Computed values

formula & space group & case & theory & remark & result \\
\hline
(001)-oriented Ba3Ag2Zn4 surface & C2/m & 8.9 Å slab & DFT (r2SCAN) & - & work function 2.71 eV \\
BaSrMg12Zn8 & P-6m2 & - & PET-OMAD-S (machine-learned potential) & - & c44 29.36 GPa; max. Γ phonon freq. (computed cell) 265.3 1/cm; mixing enthalpy with respect to P-6m2 BaMg6Zn4 and P-6m2 SrMg6Zn4 -0.150 meV/atom; ν (Hill average) 0.233; longitudinal wave speed c_L in a polycrystal 4.466 km/s; isotropic aggregate V_S 2.636 km/s \\
orthorhombic copper metagermanate & Pmma & point defect Cd_Ge, substitution level 1/6 & r²SCAN+rVV10 & not the ground state & total spin magnetic moment of the cell 4 Bohr magnetons; maximum site-projected spin moment 0.690 Bohr magnetons \\
Ti5V8 & R-3m & - & hybrid DFT (HSE06) & - & density of states within about 0.4 eV of the Fermi energy 1.247 states/eV per atom \\
Ba4Ca5Se3Te6 & C2 & - & DFT (LDA) & - & volume per atom 32.6 A^3/atom \\
Sr2Mn2OSe2F2 & I4/mmm & point defect As_Se, substitution level 1/8 & DFT (r2SCAN) & - & a 4.114 Å; unit-cell edge length c 19.01 Å; average distance from the dopant site to its 4 nearest neighbors 2.640 Å; change in average atomic volume -0.545 % \\
TaWN & P31m & point defect S_N (site 2 of 2), substitution level 1/9 & rMS-RPBEl & doubtful: it includes the strain energy of another functional's geometry & substitution energy E_sub 2.96 eV \\
Ca4Ag3AuPb8 & I-42m & - & hybrid DFT (HSE06) & doubtful: it includes the strain energy of another functional's geometry & formation energy per atom -0.32 eV/atom \\
(11-20)-oriented BaCaZn2Sn2 surface & P-3m1 & 4.7 Å slab & DFT (PBEsol) & - & surface energy γ 0.75 J/m² \\
AlBN2 & P3m1 & - & HSE06@PBE & - & calculated band gap 5.54 eV \\
BaSr3Pd4Te4 & C2 & - & hybrid DFT (HSE06) & - & density 6.654 g/cm3; average nearest-neighbor distance ⟨d_NN⟩ 2.918 Å; a 6.405 Å; unit-cell edge length b 16.26 Å; unit-cell edge length c 6.403 Å; lattice angle β of the conventional cell 90.31 deg \\
ordered Zr0.75Ti0.25As & P3m1 & neutral point defect V_Zr (site 3 of 3), supercell size: 32 atoms & DFT (LDA) & - & density of states within about 0.4 eV of the Fermi energy 0.458 states/eV per atom \\